[transition-state theory on r2SCAN+rVV10] amorphous SiO2 with 1.4 free OH per nm², ligand transfer O* + SF4 → O-SF3* + F*, which hands F to a top Si atom (originally bonded to 4 O), 1.45 nm² cell (remark: not checked against measurements; one patch of a glass that a learned potential made; the site is in a strained three-membered ring; the surface is metastable, as it has a lower form): lg(r/s⁻¹) per free surface site at 150 °C, starting from the gas at a pressure of 1 Torr = -0.4, lg(r/s⁻¹) per free surface site at 250 °C, starting from the gas at a pressure of 1 Torr = -0.3, lg(r/s⁻¹) per free surface site at 350 °C, starting from the gas at a pressure of 1 Torr = -0.2, log10(k/s⁻¹) from the adsorbed state at 150 °C = 5.1, log10(k/s⁻¹) from the adsorbed state at 250 °C = 6.3, log10(k/s⁻¹) from the adsorbed state at 350 °C = 7.1
[rev-vdW-DF2] reaction Ru(dmbd)* + O* → Ru* + CH3C(CH2)C(CH2)(CH3)O* on Ru(0001), dmbd: 2,3-dimethylbutadiene (remark: this method missed its lab check; the saddle is only one stage's, and another may be higher; DFT didn't follow the whole path): E_TS − E_IS, with the reactants adsorbed separately as the initial state = 2.61 eV
[B3LYP-D4/C-PCM] reaction of H3O⁺(aq) with the SiBN model cluster B(OH)2-NHSiH3 that hydrolyzes the B–N bond, associative pathway, 3 additional explicit waters, etchant concentration 1 mol/L (remark: this method missed its lab check): G(top) − G(bottom) at 25 °C for the two points that set the ωB97M-V barrier = 48.7 kJ mol⁻¹
[B2GP-PLYP-D3(BJ)//ωB97X-D3(BJ)] the gas-phase dissociative ionization e⁻ + SiHMe3 → SiHMe2⁺ + CH3 + 2 e⁻ (remark: not checked against measurements): thermodynamic threshold energy at 0 K = 10.45 eV
[rev-vdW-DF2//r2SCAN+rVV10] native oxide of tungsten, modeled as amorphous WO3 with 4.1 OH per nm², reaction Ru(tmm)(CO)3 → Ru(tmm)(CO)2* + CO (Ru(tmm)(CO)3 = tricarbonyl(trimethylenemethane)ruthenium) at a full inhibitor layer of butylphosphonic acid (bound by BuPO3H2 + OH* → PC4H10O3* + H2O; 1.4 per nm²), 1.46 nm² supercell (remark: not checked against measurements; one patch of a glass that a learned potential made): reaction energy from the separated reactants to the adsorbed products = 0.82 eV, overall reaction energy, separated reactants to separated products = 0.98 eV
[r2SCAN+rVV10] Cu(111) (clean surface), full inhibitor layer of (diethylamino)trimethylsilane (bound by SiMe3(NEt2) → SiC7H18N* + ½ H2), grafting density 1.3 molecules/nm², 1.48 nm² simulation cell (remark: the full layer is unfavourable at 200 °C and 100 Pa; this layer may not form): surface work function = 2.98 eV
[r2SCAN meta-GGA] amorphous oxide of Ga and Zn in the atomic ratio 1:1, Zn atom (bonded to 4 O; 2.78 Å from the defect) at an O vacancy (charge +2; the missing O was bonded to 1 Ga and 3 Zn; nearest metals Ga at 2.5 Å, Zn at 2.6 Å, Zn at 2.7 Å, Zn at 2.8 Å and Ga at 3.6 Å) (remark: not checked against measurements; a learned potential made the glass; includes a lasting rearrangement of the glass; without the cell's charged background, about 0.2 eV higher per unit of positive charge; with the core hole its sign may differ): initial-state ΔBE(Zn 1s) vs. the Zn mean in the defect-free film = 0.66 eV, initial-state contribution to the Zn 1s binding energy shift, referenced to the same atom with no defect present = 0.57 eV
[HSE06 + transition-state theory with a kT/h prefactor] O vacancy in the vicinity of the a-InGaZnO4/a-HfO2 interface, 0.1 Å into the amorphous InGaZnO4 from interface 2, total charge +1, reaction: H in the O vacancy → the vacancy + H on a nearby anion (remark: one path at one site in one model; the products have a lower arrangement; not checked against measurements): log10 of the backward rate constant in s⁻¹, including ZPE correction, at 125 °C = 10.2, log10 of the backward rate constant in s⁻¹, including ZPE correction, at 400 °C = 11.5